Computed values

Calculations on Ca4Ag3Ge (R-3m) (+1.6% uniaxial strain along [11-20]) with DFT (r2SCAN) yield a volume of 24.8 Å³ per atom.

Calculations on Rb2CaF2I2 (I4/mmm) with DFT-PBEsol yield a formation energy of -2.49 eV per atom.